Simulation summary

At the r²SCAN with HSE06 band edges level, the oxygen vacancy in CaTe3O8 in C2/c (8f site at (0.1, 0.24, 0.12)) (remark: further charges may be stable; From another starting structure this defect rearranged the whole cell, so a lower form exists, its energies are upper limits, and its levels may be wrong) shows an E(+2/0) - E_VBM of 1.28 eV and an E_CBM - E(+2/0) of 2.42 eV. At the HSE level, La on Ba's site in Ba4Zr3O10 in I4/mmm (site 4e at 0 0 0.3) (remark: further charges may be stable) shows an E(+1/0) - E_VBM of 4.69 eV and an E_CBM - E(+1/0) of 0.00 eV.